1. HfZn8 [No. 139], neutral interstitial H atom, 27-atom cell: DFT-PBEsol density of states within about 0.4 eV of the Fermi level 0.333 states/eV per atom
2. MnAl12 [Im-3], Ru substituting for Mn, 1 in 4: DFT (r2SCAN) density of states within about 0.4 eV of the Fermi level 0.266 states/eV per atom
3. PdAu9Ag2 [No. 123], neutral Pd-on-Ag antisite, 24-atom cell: r2SCAN+SOC density of states within about 0.4 eV of the Fermi level 0.307 states/eV per atom
4. cubic perovskite BaNbO3, Ta at the Nb position, 1 in 7: r2SCAN+SOC density of states within about 0.4 eV of the Fermi level 0.250 states/eV per atom
5. ZrTi4Mn [No. 12], Ta at the Zr position, 25% Ta: hybrid DFT (HSE06) density of states within about 0.4 eV of the Fermi level 0.561 states/eV per atom
6. V4Pd4Ag3Au [No. 5]: DFT-PBEsol (remark: doubtful) density of states within about 0.4 eV of the Fermi level 0.826 states/eV per atom, largest spin moment on one atom 0.858 μB, energy of mixing from VPdAu and VPdAg in the C2/c structure -4.224 meV/atom
7. NbPdGe [P-62m], neutral Nb-on-Ge antisite (next to 3 Nb and 6 Pd), 27-atom cell: MS-PBEl (remark: doubtful: the average over energy may be far from the value at the Fermi level itself, and can even change the other way) density of states within about 0.4 eV of the Fermi level 0.716 states/eV per atom
8. TaPd [No. 129], Sb at the Ta position, 1 in 16: hybrid DFT (HSE06) density of states within about 0.4 eV of the Fermi level 0.363 states/eV per atom
9. Sc2NiIn8 [No. 123]: r2SCAN+rVV10 density of states within about 0.4 eV of the Fermi level 0.368 states/eV per atom
10. Zr4C2TeSe [No. 187], Ti at the Zr position (site 1 of 2), 1 in 16: DFT-PBEsol density of states within about 0.4 eV of the Fermi level 0.256 states/eV per atom
11. rocksalt titanium(IV) carbide [No. 225]: WC density of states within about 0.4 eV of the Fermi level 0.164 states/eV per atom
12. TiRuGe [No. 62], neutral Ru-on-Ti antisite, 24-atom cell: DFT-PBEsol density of states within about 0.4 eV of the Fermi level 0.593 states/eV per atom
13. Fe3C-type Pt3Si, Sb at the Si position, 1 in 8: HSE03 density of states within about 0.4 eV of the Fermi level 0.247 states/eV per atom
14. HfAs [No. 160], neutral As vacancy defect (site 2 of 2), 28-atom cell: DFT (r2SCAN) density of states within about 0.4 eV of the Fermi level 0.336 states/eV per atom
15. RuSn2 [No. 140], Pd at the Ru position, 1 in 8: hybrid DFT (HSE06) density of states within about 0.4 eV of the Fermi level 0.408 states/eV per atom
16. Ti2WAl [No. 225]: rev-vdW-DF2 density of states within about 0.4 eV of the Fermi level 0.688 states/eV per atom